DD-RSH-CAM gives a selenium dopant on an oxygen site (Se_O) in Y₃Al₅O₁₂ garnet (remark: a further charge may be stable; the carriers may be the host's own; a charge may not be stable) a highest thermodynamically stable charge state of 6 e.

r2SCAN with HSE06 band edges gives an iron dopant on an indium site (Fe_In) in Al₃InP₄ (P4̄3m, cubic) (an ordered alloy) (remark: this method missed its lab check) a highest thermodynamically stable charge state of 0.00 e and a lower limit of the stable charge states of -1 e.